First-principles data

At the DFT (r2SCAN) level, GaCu₄Ni (C2/m) shows an elastic constant (C46) of 4.1 GPa.

At the DFT (r2SCAN) level, PdScY (Pnma) shows a nearest neighbours (Sc–Pd) of 2.66 Å and a nearest neighbours (Y–Pd) of 2.82 Å.

At the DFT (r2SCAN) level, Ni₅Ba₂Si₄ (C2/m) shows a resistivity times mean free path along worst axis of 46.4 ×10⁻¹⁶ Ω m².

At the DFT (r2SCAN) level, CoZrB₄ (Pbam) shows an energy of formation of -0.6 eV/atom.

At the DFT (r2SCAN) level, NiBaAs (P2₁3) shows an electrons per atom (filled shells, Ba 5p) of 6.0, a band centre from the Fermi level (filled shells, Ba 5p) of -13.89 eV, an electrons per atom (filled shells, Ni 3d) of 9.0, a band centre from the Fermi level (filled shells, Ni 3d) of -1.74 eV, an electrons per atom (filled shells, As 4s) of 1.7 and a band centre from the Fermi level (filled shells, As 4s) of -11.02 eV.

At the r²SCAN+U level, PaGaMnO₅ (C2/c) shows a calculated least direct gap of 2.34 eV and a calculated band gap with spin-orbit coupling of 2.11 eV.

At the r²SCAN+rVV10 level, C₉H₁₈N₂O₃S (P1̄) shows a nearest neighbours (C–H) of 1.08 Å, a nearest neighbours (C–N) of 1.33 Å and a nearest neighbours (O–S) of 1.46 Å.

According to DFT (r2SCAN), Ag₄LaCa₂Ba (R3̄m) has a shear modulus of 14.6 GPa, a Young's modulus of 38.4 GPa, a Poisson ratio of 0.31, a density of 5.80 g/cm³, a hydrostatic bulk modulus of 32.1 GPa and a universal anisotropy index of 0.86.